DFT (r2SCAN) gives La$_4$Pd$_{12}$Si (space group #229) a lanthanum electric field gradient (V$_{zz}$) of -4.62 ×10²¹ V/m², a η$_Q$(La) of 0.00, a La NQCC (absolute value) of 23.0 MHz, a position of the highest-frequency peak in the lanthanum NQR spectrum of 4.93 MHz and a silicon electric field gradient (V$_{zz}$) of 0.00 ×10²¹ V/m².

hybrid DFT (HSE06) gives SrCaMgSbAs (space group #36) a calculated band gap of 1.2 eV.

DFT (r2SCAN) predicts that MgNbMn$_4$ (space group #216) has a maximum spin moment within an atomic sphere of 2.80 μB and an energy by which the best altermagnetic configuration is favored over the best non-altermagnetic one of -41 meV per magnetic atom.

DFT (r2SCAN) predicts that Pd$_6$Ag$_2$Sn (space group #12) has an average volume per atom of 16 A^3/atom.

DFT (r2SCAN) predicts that the 119Sn Mössbauer spectrum of La2ScPd3Sn4 (space group P-4m2) has a mean IS (vs. CaSnO$_3$ or SnO$_2$) of 1.78 mm/s.

DFT (r2SCAN) predicts that La$_4$ZrN$_5$ (space group #79) has an elastic constant C$_{16}$ of 4.5 GPa.

DFT (r2SCAN) predicts that Hf2BBi (space group P63/mmc) has an unscreened Drude plasma frequency ħω_p of 4.91 eV, a minimum unscreened ħω_p over polarizations of 4.36 eV, a ħω of the lowest plasmon of 17.85 eV, a −Re(ε)/Im(ε) at a wavelength of 633 nm of 0.20, a solar absorptivity of the opaque material of 43 % and a VLT (10 nm film) of 27 %.

DFT (r2SCAN) predicts that ordered Hf$_{1.5}$Ti$_{0.5}$Ru (space group #123) has a Hf–Ru nearest-neighbor distance of 2.80 Å and a Hf–Ti nearest-neighbor distance of 2.96 Å.

DFT (r2SCAN) gives Pd$_9$Te$_4$ (space group #14) a ⟨q$_{Bader}$⟩(Pd) of -0.12 e and a ⟨q$_{Bader}$⟩(Te) of 0.28 e.

r2SCAN+rVV10 predicts that Rb$_3$SnBr$_6$ (space group #148) has a conduction-band effective mass of 2.40 m_e.

DFT (r2SCAN) gives Pd5Ga (space group Cmmm) a worst-axis resistivity scaling figure of merit ρ$_0$ × λ of 14.0 ×10⁻¹⁶ Ω m².

DFT (r2SCAN) predicts that YSc2Cu2Ga2 (space group R-3m) has an absorption cross section per unit volume of a small sphere in water from 400 to 700 nm of 19 μm²/μm³ and an absorption cross section per unit volume of a small sphere in water from 700 to 1350 nm of 4.6 μm²/μm³.